| Crystal | Space group | measured | Functional | Static permittivity |
|---|---|---|---|---|
| caesium silver bismuth chloride double perovskite | - | - | r2SCAN+rVV10 | 10.1 |
| KCO | I4/mmm, #139 | - | DFT (r2SCAN) | 5.9 |
| KAgBr$_2$ | R$\bar{3}$m, #166 | - | DFT (r2SCAN) | 7.8 |
| Pb$_3$Sb$_2$Te$_2$S$_4$ | R$\bar{3}$m, #166 | - | r2SCAN+rVV10 | 134.5 |
| beryllium molybdate (BeMoO$_4$) | I$\bar{4}$, #82 | - | DFT (r2SCAN) | 4.5 |
| Rb$_3$LuF$_6$ | P2$_1$/c, #14 | - | DFT (r2SCAN) | 7.6 |
| Ba2PtTiO6 | Fm-3m | - | DFT (r2SCAN) | 42.1 |
| NaAlSi3O8 | P-1 | static permittivity 5.5 (albite, ceramic, microwave frequency) | hybrid DFT (HSE06) | 5.9 |